At the r²SCAN+rVV10 level, one N2 molecule in compacted amorphous SiO₂ (at one cell's lowest site, centred 2.83 Å from the nearest atom of the undisturbed glass, closest contact N to O 2.70 Å, at rest) (remark: the glass is a bond-switching model) shows a Bader charge of the molecule of -0.02 e, a bond length in the molecule of 1.112 Å, a largest displacement of an atom of the glass of 0.12 Å and a strain energy of the glass of 0.06 eV. According to r²SCAN+rVV10, one CH4 molecule in amorphous SiBCN with 8% H (modelled as Si28B24N54C8H10) (at one cell's lowest site, centred 2.42 Å from the nearest atom of the undisturbed glass, closest contact H to H 2.20 Å, at rest) (remark: the glass is a bond-switching model; for the intact gas, which may also react with the glass) has a Bader charge of the molecule of -0.02 e, a longest bond length in the molecule of 1.095 Å, a largest displacement of an atom of the glass of 0.07 Å and a strain energy of the glass of 0.00 eV.